With DFT-HSE06, we obtain for C on O's site next to interstitial H in bixbyite In2O3 (space group Ia-3) (remark: C_O–H_i(+7) may not be converged; C_O(+6) may not be converged) a binding energy Eb for C_O^{••••••} + H_i^{•} ⇌ (C_O–H_i)^{•••••••} (positive = bound) of -1.51 eV. Calculations on the (211) surface of Au (space group Im-3m) (ending in Au over Au) with DFT-r2SCAN yield an outward displacement of the outermost Au atoms relative to the slab centre of -0.29 Å. Calculations on the (01-12) surface of CaFe2Ti2(PO4)6 (space group R3) (ending in CaO (out of CaO3) over O, from the bulk band edges) with DFT-HSE06 yield an ionization potential (IP) of 8.78 eV. Calculations on Gd2V2O7 (space group Fd-3m, No. 227) with DFT-r2SCAN yield a V/N of 11.6 Å^3/atom. With DFT-r2SCAN, we obtain for a random substitutional alloy of Sc0.75Y0.25Al3 (space group Pm-3m, No. 221) a V/N of 17.6 Å^3/atom. With r²SCAN with HSE06 band edges, we obtain for Na on the Nd site (NaNd) in NaNdTiO4 (space group P4/nmm, No. 129) (remark: The perfect crystal gains by a distortion that a defect or a carrier set off in another calculation, so it is probably unstable at 0 K, and these numbers are for the undistorted form; 4f levels left out) an E(−1/−2) - E_VBM of 1.30 eV and an E_CBM - E(−1/−2) of 2.98 eV. With r²SCAN+rVV10 with HSE06 band edges, we obtain for a C-on-As substitution (CAs) in Sr3AlAs3 (space group Cmce, No. 64) (8f site, fractional coordinates 0, 0.21, 0.4) an emission FWHM at room temperature for electron capture in charge state 0 of 0.35 eV. Calculations on a dilute B-on-Ge substitution (BGe) in BaAu3Ge (space group P4/nmm, No. 129) with DFT-r2SCAN yield an enthalpy of solution at saturation of 1.32 eV and a solute relaxation volume of -10.3 Å³ per solute atom. Calculations on a Mg–Mg defect pair (MgSc–MgSc) in bixbyite scandium(III) oxide with PBE0 yield a binding energy Eb for Mg_Sc^{×} + Mg_Sc^{×} ⇌ (Mg_Sc–Mg_Sc)^{×} (positive = bound) of 0.98 eV and a binding energy Eb for Mg_Sc′ + Mg_Sc′ ⇌ (Mg_Sc–Mg_Sc)′′ (positive = bound) of -0.35 eV. Calculations on a neutral Ga vacancy (VGa) in InGa4Sb5 (space group R3m, No. 160) (Wyckoff 3a, (x, y, z) = (0, 0, 0.6), Ga-rich chemical potentials) with r²SCAN+rVV10 (remark: ends as Sb on Ga's site beside a vacancy of Sb) yield a formation energy without structural relaxation of 2.53 eV. Calculations on an Al2Ti5N3(0001) slab (space group R-3m, No. 166) (Al termination above Ti, N and Ti) with DFT-r2SCAN yield a work function of 4.11 eV. With DFT-HSE06, we obtain for a Mg–Ca defect pair (MgAl–CaAl) in wurtzite aluminium nitride a binding energy Eb for Fermi level at the valence band maximum (positive = bound) of 0.43 eV, a binding energy Eb for Fermi level in the middle of the gap (positive = bound) of -0.60 eV, a binding energy Eb for Fermi level at the conduction band minimum (positive = bound) of -0.60 eV and a binding energy Eb for neutral defects (positive = bound) of 0.53 eV. Calculations on a random substitutional alloy of Ag0.367Cu0.633GaO2 (space group R-3m, No. 166) with DFT-r2SCAN yield a ΔH_mix of 12.6 meV atom⁻¹, a regular-solution interaction parameter of 0.216 eV per shared site, a ρ of 6.68 g/cm³ and a (V − V_Vegard)/V_Vegard of -0.1 %. Calculations on an In vacancy (VIn) in InSiTe3 (space group C2/m, No. 12) with r²SCAN+rVV10 with HSE06 band edges (remark: further charges may be stable) yield an E(+2/+1) - E_VBM of 0.18 eV, an E_CBM - E(+2/+1) of 0.92 eV, an E(+1/−2) - E_VBM of 0.52 eV, an E_CBM - E(+1/−2) of 0.57 eV, an E(−2/−3) - E_VBM of 0.84 eV and an E_CBM - E(−2/−3) of 0.26 eV. With r²SCAN+rVV10, we obtain for Ba5Hf4S13 (space group I4/mmm, No. 139) a V/N of 25.4 Å^3/atom. Calculations on F on O's site next to Y on Zr's site in ZrSiO4 (space group I41/amd) with DFT-HSE06 (remark: the host may rearrange around F_O–Y_Zr(-2); shallow levels aren't counted) yield a lowest stable charge state q_min of -2 e. With DFT-r2SCAN, we obtain for a Mn3CoAl4(001) slab (space group P4/mmm, No. 123) (Mn termination above Al, Mn and Al) a work function of 3.74 eV. With r²SCAN+U, we obtain for the (10-10) surface of BaMgNiF6 (space group P-31c) (ending in Ni (out of MgNi) over half a plane of F, half a plane of F, Mg (out of MgNi) and Ba2F4) a sphere-integrated magnetisation of the outermost nickel atoms of 1.66 μ_B. Calculations on an YbNi4Cd(100) slab (space group F-43m, No. 216) (half a plane of Yb termination above 2 Ni) with DFT-r2SCAN yield a specific surface energy of 1.78 J m-2. Calculations on a DyAu3Al7(01-12) slab (space group R-3c, No. 167) (half a plane of Al termination above Au, Al and Dy) with DFT-r2SCAN yield a work function of 4.39 eV. Calculations on a KSn2Br5(001) slab (space group I4/mcm, No. 140) (half a plane of Sn2Br termination above 2 Br) with r²SCAN+rVV10 yield an outward displacement of the outermost Sn atoms relative to the slab centre of -0.21 Å and an outward displacement of the outermost Br atoms relative to the slab centre of 0.76 Å. Calculations on Se on P's site in BaP4Te2 (space group Pnma) (site 4c at 0.1 0.25 0.67, in the growth that favours it most) with r²SCAN+rVV10 with HSE06 band edges (remark: further charges may be stable) yield a formation energy (EF = Eg/2) of 1.25 eV. Calculations on a silver chromium thiophosphate(100) slab (space group P2/c, No. 13) (S termination above 2 S) with r²SCAN+rVV10 yield a specific surface energy of 0.14 J m-2. With DFT-r2SCAN, we obtain for a ZnScInS4(110) slab (space group Imma, No. 74) (half a plane of Zn termination above ScInS4, from the bulk band edges) an E_vac − E_CBM of 4.72 eV. With DFT-r2SCAN, we obtain for the (210) surface of Sr2ZrSnO6 (space group Fm-3m) (ending in half a plane of Sr2O2 over ZrSnO4) an outward displacement of the outermost O atoms relative to the slab centre of -0.30 Å and an outward displacement of the outermost Sr atoms relative to the slab centre of -0.30 Å. With DFT-r2SCAN, we obtain for a Tm2Ni2Sn(201) slab (space group P4/mbm, No. 127) (Ni termination above Tm) an outward displacement of the outermost Ni atoms relative to the slab centre of -0.23 Å. With DFT-HSE06, we obtain for the (11-1) surface of BaAl2Si2O8 (space group C2/c) (ending in AlSi over 2 O, from the bulk band edges) an E_vac − E_CBM of 0.92 eV. Calculations on Nb on Zr's site in monoclinic ZrO2 (space group P21/c) with PBE0 yield an E(+1/0) - E_VBM of 4.17 eV and an E(0/−1) - E_VBM of 4.82 eV. With r²SCAN with HSE06 band edges, we obtain for H in an interstitial position (H_i) in SrSc2(SeO3)4 (space group P-1, No. 2) an E_ZPL (hole capture, initial charge -1) of 3.05 eV, a Franck-Condon shift dFC for capture of a hole by a center of charge -1 of 1.47 eV, an average phonon energy for hole capture in charge state -1 of 47 meV, a lower-bound estimate of the Huang–Rhys parameter S for hole trapping in charge state -1 of 31.3, a classical energy barrier for hole capture by multiphonon emission at charge -1 of 0.42 eV and a peak emission energy Eem for hole capture at charge -1 (if radiative) of 1.58 eV. With r²SCAN+rVV10, we obtain for the (100) surface of α-SnS (space group Pnma) (ending in Sn over S) a cleavage energy per unit area of 33.3 meV/Å² and a tensile surface stress τ averaged over in-plane directions of 0.1 N/m. Calculations on a vanadium-on-Mg substitution in MgGa2SiN4 (space group I-42m, No. 121) with r²SCAN with HSE06 band edges yield an E(+3/+2) - E_VBM of 0.36 eV, an E_CBM - E(+3/+2) of 3.83 eV, an E(+2/+1) - E_VBM of 1.46 eV, an E_CBM - E(+2/+1) of 2.74 eV, an E(+1/0) - E_VBM of 3.35 eV and an E_CBM - E(+1/0) of 0.84 eV. Calculations on an Ag2BeSnS4(103) slab (space group I-42m, No. 121) (S termination above Sn, from the bulk band edges) with DFT-HSE06 yield an ionization potential (IP) of 6.15 eV.